compound, space group, system, theory, result
Ir1 La3 Sn3, C2/m, -, HSE06, calculated bandgap energy 0.00 eV
MoRh2Cu, Pmmn, -, r2SCAN, density of electronic states at ε_F 0.46 per eV per atom
Ga2 In3 Sn3, P-1, -, r2SCAN, per-atom electron population of the occupied Ga(4p) states 1.9; E_F-referenced center of mass of the occupied Ga 4p partial DOS -4.00 eV; per-atom electron population of the occupied Sn(5s) states 1.5; E_F-referenced center of mass of the occupied Sn 5s partial DOS -6.73 eV; per-atom electron population of the occupied Sn(5p) states 2.4; E_F-referenced center of mass of the occupied Sn 5p partial DOS -2.99 eV
Ag5In3, C2/c, -, r2SCAN, NN Ag–In separation 2.88 angstrom
Cu2 In1 Sc2, P42/mnm, -, r2SCAN, imaginary dielectric function ε_2 (interband only) at 3 eV 9.7; imaginary dielectric function ε_2 (interband only) at 5 eV 8.2
Au1 C1 Ir1 Y2, P4/mmm, 193Ir Mössbauer effect, r2SCAN, Ir isomer shift relative to Ir metal 1.37 mm/s
Cr3 Ge1 Ta2, P63/mmc, -, r2SCAN, total DOS at the Fermi energy calculated with SOC 0.32 per eV per atom
Zr2Cu3Zn4, Fmmm, -, r2SCAN, Zr 4d PDOS at E_F (states/eV/Zr atom) 1.59; Cu 3d PDOS at E_F (states/eV/Cu atom) 0.19; Zn 3d PDOS at E_F (states/eV/Zn atom) 0.018